Computed values

formula & symmetry & system & expt. & functional & remark & result \\
\hline
FeNi4 & I4/m & - & Fe0.2Ni0.8 (alloy, fcc, Fm-3m): density 8.65 g/cm³ (298 K) & DFT (r2SCAN) & - & D_calc 8.958 g/cm³; mean nearest-neighbour distance 2.468 angstrom; unit-cell parameter a 5.538 angstrom; unit cell dimension c 3.513 angstrom; mean separation ⟨d⟩ between iron and its 12 closest neighbors 2.481 angstrom \\
Hf4WRu & P4/mmm & - & - & DFT (r2SCAN) & - & D_calc 14.52 g/cm³; mean nearest-neighbour distance 2.822 angstrom; unit-cell parameter a 3.312 angstrom; unit cell dimension c 10.41 angstrom; mean separation ⟨d⟩ between hafnium and its 14 closest neighbors 3.128 angstrom \\
Rh4Co2Al3Pt3 & Cmmm & 1/1 SL & - & DFT (PBEsol) & - & D_calc 12.32 g/cm³; mean nearest-neighbour distance 2.527 angstrom; unit-cell parameter a 3.898 angstrom; b-axis lattice constant 11.69 angstrom; unit cell dimension c 7.070 angstrom; mean separation ⟨d⟩ between aluminum and its 8 closest neighbors 2.548 angstrom \\
Ni3HgAlGa & Pmmm & 1/1 SL & - & DFT (r2SCAN) & - & D_calc 10.09 g/cm³; mean nearest-neighbour distance 2.502 angstrom; unit-cell parameter a 2.935 angstrom; b-axis lattice constant 5.753 angstrom; unit cell dimension c 9.225 angstrom; mean separation ⟨d⟩ between aluminum and its 8 closest neighbors 2.463 angstrom \\
Cu2AlGaO4 & P2/m & 1/1 SL & - & hybrid DFT (HSE06) & - & D_calc 5.703 g/cm³; mean nearest-neighbour distance 1.879 angstrom; unit-cell parameter a 5.063 angstrom; b-axis lattice constant 2.916 angstrom; unit cell dimension c 5.921 angstrom; lattice angle β of the conventional cell 106.5 deg \\
IrFe2Co2Ni & P2 & 1 + 1 superlattice & - & DFT (PBEsol) & - & D_calc 11.84 g/cm³; mean nearest-neighbour distance 2.496 angstrom; unit-cell parameter a 4.338 angstrom; b-axis lattice constant 7.539 angstrom; unit cell dimension c 4.358 angstrom; lattice angle β of the conventional cell 109.0 deg \\
MgCdAt4 & I-4 & 1/1 SL & - & hybrid DFT (HSE06) & - & D_calc 5.571 g/cm³; mean nearest-neighbour distance 2.854 angstrom; unit-cell parameter a 6.885 angstrom; mean separation ⟨d⟩ between magnesium and its 4 closest neighbors 2.843 angstrom; mean separation ⟨d⟩ between cadmium and its 4 closest neighbors 2.906 angstrom \\
Nd2O3 & P-3m1 & - & density 7.24 g/cm³ (293 K), a = 3.84, c = 6.01 Å (A-type (hexagonal La2O3 type)) & DFT (PBEsol) & - & D_calc 7.714 g/cm³; mean nearest-neighbour distance 2.339 angstrom; unit-cell parameter a 3.771 angstrom; unit cell dimension c 5.880 angstrom; mean separation ⟨d⟩ between neodymium and its 7 closest neighbors 2.429 angstrom \\
Al2NbVO8 & Pmma & 2/2 SL & - & hybrid DFT (HSE06) & - & D_calc 3.931 g/cm³; mean nearest-neighbour distance 1.744 angstrom; unit-cell parameter a 5.808 angstrom; b-axis lattice constant 5.795 angstrom; unit cell dimension c 8.178 angstrom; mean separation ⟨d⟩ between vanadium and its 4 closest neighbors 1.706 angstrom \\
CaCoAuSiGe & Imm2 & 1 + 1 superlattice & - & DFT (PBEsol) & - & D_calc 7.704 g/cm³; mean nearest-neighbour distance 2.546 angstrom; unit-cell parameter a 4.065 angstrom; b-axis lattice constant 4.109 angstrom; unit cell dimension c 10.24 angstrom; mean separation ⟨d⟩ between silicon and its 5 closest neighbors 2.402 angstrom \\
VNi3 & Pmmn & - & - & DFT (r2SCAN) & - & D_calc 8.657 g/cm³; mean nearest-neighbour distance 2.460 angstrom; unit-cell parameter a 4.071 angstrom; b-axis lattice constant 4.925 angstrom; unit cell dimension c 4.343 angstrom; mean separation ⟨d⟩ between vanadium and its 12 closest neighbors 2.491 angstrom \\
TiWCoAg & Pm & - & - & DFT (PBEsol) & - & D_calc 11.31 g/cm³; mean nearest-neighbour distance 2.565 angstrom; unit-cell parameter a 5.893 angstrom; b-axis lattice constant 3.096 angstrom; unit cell dimension c 6.415 angstrom; lattice angle β of the conventional cell 90.27 deg \\
Ti2AgAu & Pmm2 & 1/1 SL & - & DFT (r2SCAN) & - & D_calc 9.796 g/cm³; mean nearest-neighbour distance 2.849 angstrom; unit-cell parameter a 2.946 angstrom; b-axis lattice constant 4.628 angstrom; unit cell dimension c 4.980 angstrom; mean separation ⟨d⟩ between silver and its 12 closest neighbors 2.884 angstrom \\
RbTlK2Cd2O4 & P4mm & 1/1 SL & - & hybrid DFT (HSE06) & - & D_calc 4.722 g/cm³; mean nearest-neighbour distance 2.237 angstrom; unit-cell parameter a 4.065 angstrom; unit cell dimension c 13.98 angstrom; mean separation ⟨d⟩ between rubidium and its 5 closest neighbors 2.884 angstrom; mean separation ⟨d⟩ between thallium and its 5 closest neighbors 2.816 angstrom \\
Fe4Ni2AlGa & P-4m2 & 2/2 SL & - & DFT (PBEsol) & - & D_calc 8.005 g/cm³; mean nearest-neighbour distance 2.450 angstrom; unit-cell parameter a 4.010 angstrom; unit cell dimension c 11.29 angstrom; mean separation ⟨d⟩ between gallium and its 8 closest neighbors 2.453 angstrom; mean separation ⟨d⟩ between aluminum and its 8 closest neighbors 2.450 angstrom \\
UCo2Pt2Sn & Imm2 & 1/1 SL & - & DFT (PBEsol) & doubtful & D_calc 15.22 g/cm³; mean nearest-neighbour distance 2.634 angstrom; unit-cell parameter a 5.065 angstrom; b-axis lattice constant 5.253 angstrom; unit cell dimension c 7.090 angstrom; mean separation ⟨d⟩ between cobalt and its 6 closest neighbors 2.540 angstrom \\
LiCu2Pd2In & P-4m2 & 2/2 SL & - & DFT (r2SCAN) & - & D_calc 8.202 g/cm³; mean nearest-neighbour distance 2.611 angstrom; unit-cell parameter a 5.165 angstrom; unit cell dimension c 7.007 angstrom; mean separation ⟨d⟩ between copper and its 6 closest neighbors 2.497 angstrom; mean separation ⟨d⟩ between palladium and its 6 closest neighbors 2.602 angstrom \\
Fe3Co4Cu & P4/mmm & - & - & DFT (PBEsol) & - & D_calc 8.908 g/cm³; mean nearest-neighbour distance 2.406 angstrom; unit-cell parameter a 3.942 angstrom; unit cell dimension c 5.601 angstrom; mean separation ⟨d⟩ between cobalt and its 12 closest neighbors 2.535 angstrom \\
BaCaZrPbO6 & C2/m & 2/2 SL & - & hybrid DFT (HSE06) & - & D_calc 6.657 g/cm³; mean nearest-neighbour distance 2.165 angstrom; unit-cell parameter a 10.12 angstrom; b-axis lattice constant 5.903 angstrom; unit cell dimension c 10.12 angstrom; lattice angle β of the conventional cell 109.2 deg \\
SiGeS4 & I-4 & 1/1 SL & - & DFT (r2SCAN) & - & D_calc 2.733 g/cm³; mean nearest-neighbour distance 2.148 angstrom; unit-cell parameter a 5.609 angstrom; unit cell dimension c 8.845 angstrom; mean separation ⟨d⟩ between silicon and its 4 closest neighbors 2.131 angstrom; mean separation ⟨d⟩ between germanium and its 4 closest neighbors 2.232 angstrom \\
V4MnCrAl2 & P-4m2 & 1/1 SL & - & DFT (r2SCAN) & - & D_calc 5.911 g/cm³; mean nearest-neighbour distance 2.395 angstrom; unit-cell parameter a 4.655 angstrom; unit cell dimension c 4.727 angstrom; mean separation ⟨d⟩ between manganese and its 14 closest neighbors 2.714 angstrom; mean separation ⟨d⟩ between chromium and its 14 closest neighbors 2.714 angstrom \\
V2Ru3Ir3 & R-3m & 2/2 SL & - & DFT (r2SCAN) & - & D_calc 14.95 g/cm³; mean nearest-neighbour distance 2.666 angstrom; unit-cell parameter a 5.360 angstrom; unit cell dimension c 26.30 angstrom; mean separation ⟨d⟩ between iridium and its 12 closest neighbors 2.689 angstrom; mean separation ⟨d⟩ between ruthenium and its 12 closest neighbors 2.674 angstrom \\
Pb3SnTe4 & C2/m & - & - & hybrid DFT (HSE06) & - & D_calc 7.650 g/cm³; mean nearest-neighbour distance 3.213 angstrom; unit-cell parameter a 15.19 angstrom; b-axis lattice constant 4.576 angstrom; unit cell dimension c 7.933 angstrom; lattice angle β of the conventional cell 100.1 deg \\
LaAgO2 & P2/c & - & - & hybrid DFT (HSE06) & - & D_calc 6.327 g/cm³; mean nearest-neighbour distance 2.246 angstrom; unit-cell parameter a 3.817 angstrom; b-axis lattice constant 8.597 angstrom; unit cell dimension c 5.790 angstrom; lattice angle β of the conventional cell 129.6 deg \\
LuNiAl2 & Cmcm & - & - & DFT (r2SCAN) & - & D_calc 7.121 g/cm³; mean nearest-neighbour distance 2.511 angstrom; unit-cell parameter a 4.009 angstrom; b-axis lattice constant 9.873 angstrom; unit cell dimension c 6.778 angstrom; mean separation ⟨d⟩ between lutetium and its 13 closest neighbors 3.061 angstrom \\
Zr2Pd4ZnGa & P-6m2 & 2/2 SL & - & DFT (r2SCAN) & - & D_calc 9.057 g/cm³; mean nearest-neighbour distance 2.650 angstrom; unit-cell parameter a 4.290 angstrom; unit cell dimension c 17.10 angstrom; mean separation ⟨d⟩ between gallium and its 6 closest neighbors 2.586 angstrom; mean separation ⟨d⟩ between zinc and its 6 closest neighbors 2.588 angstrom \\
V4C2SnGe & P-3m1 & 2 + 2 superlattice & - & DFT (r2SCAN) & - & D_calc 6.920 g/cm³; mean nearest-neighbour distance 2.212 angstrom; unit-cell parameter a 3.053 angstrom; unit cell dimension c 24.91 angstrom; mean separation ⟨d⟩ between tin and its 12 closest neighbors 2.956 angstrom; mean separation ⟨d⟩ between germanium and its 12 closest neighbors 2.830 angstrom \\
MgTaPtAu & P4mm & 1/1 SL & - & DFT (r2SCAN) & - & D_calc 14.97 g/cm³; mean nearest-neighbour distance 2.802 angstrom; unit-cell parameter a 2.920 angstrom; unit cell dimension c 7.770 angstrom; mean separation ⟨d⟩ between platinum and its 12 closest neighbors 2.831 angstrom; mean separation ⟨d⟩ between gold and its 12 closest neighbors 2.896 angstrom \\
BiSbTe2Se2 & C2/m & 2/2 SL & - & DFT (PBEsol) & - & D_calc 6.414 g/cm³; mean nearest-neighbour distance 2.708 angstrom; unit-cell parameter a 16.42 angstrom; b-axis lattice constant 4.245 angstrom; unit cell dimension c 11.82 angstrom; lattice angle β of the conventional cell 110.7 deg \\
chalcopyrite ZnSiAs2 & - & - & density 4.7 g/cm³ (chalcopyrite), a = 5.61, c = 10.88 Å (chalcopyrite, 298 K) & hybrid DFT (HSE06) & - & D_calc 4.679 g/cm³; mean nearest-neighbour distance 2.387 angstrom; unit-cell parameter a 5.624 angstrom; unit cell dimension c 10.92 angstrom; mean separation ⟨d⟩ between arsenic and its 4 closest neighbors 2.413 angstrom \\
SrCaVO3 & P2/c & 2/2 SL & - & hybrid DFT (HSE06) & not the ground state & D_calc 4.715 g/cm³; mean nearest-neighbour distance 2.290 angstrom; unit-cell parameter a 8.028 angstrom; b-axis lattice constant 6.784 angstrom; unit cell dimension c 5.861 angstrom; lattice angle β of the conventional cell 90.17 deg \\
YRhIn2 & Cmcm & - & - & DFT (r2SCAN) & - & D_calc 8.066 g/cm³; mean nearest-neighbour distance 2.781 angstrom; unit-cell parameter a 4.382 angstrom; b-axis lattice constant 10.18 angstrom; unit cell dimension c 7.780 angstrom; average distance between each Y atom and its closest neighbour 2.879 angstrom \\